First-principles data

- amorphous InZnO_x (In/Zn = 1/3), H atom (neighbours Zn at 1.65 Å (which has 3 O); nearest O at 2.73 and 2.78 Å) at an O vacancy holding one H (charge 0; as H on metal; the missing O was bonded to 2 In and 2 Zn; nearest metals Zn at 2.0 Å, In at 2.1 Å, In at 2.4 Å, Zn at 3.0 Å and Zn at 3.1 Å): LAK on r2SCAN geometries (remark: a learned potential made the glass; this form is never the stable one in HSE06) atomic s spin population ρ_s in the PAW sphere 0.026 electrons
- (110) facet of ZnF2, reaction Zn* + F* + Ga(NMe2)3(g) → Zn(NMe2)* + GaF(NMe2)2(g) at a top Zn atom (originally bonded to 5 F), A = 1.65 nm² per surface cell: r2SCAN+rVV10 (remark: not checked against measurements) reaction energy of ligand uptake 0.23 eV
- α-beryllium oxide, defect pair of F incorporated on the O sublattice and a H interstitial, ground-state structure at each charge state q: DD-r2SCAN (remark: not checked against measurements) minimum eigenvalue of the elastic dipole tensor P(q = -2), electron chemical potential at the VBM (positive for a defect that expands the host) 16.8 eV, middle principal elastic dipole moment at charge -2, Fermi level at VBM (sign convention: positive expands the crystal) 18.8 eV, maximum principal elastic dipole, charge -2, E_F − E_VBM = 0 (positive for expansion) 32.1 eV
- LiIr (P-6m2): r2SCAN (remark: not checked against measurements) EPC constant λ 0.363, λ_tr (∥ a) 0.558, λ_tr along the c axis 0.441, logarithmic average phonon frequency ω_log 14.2 meV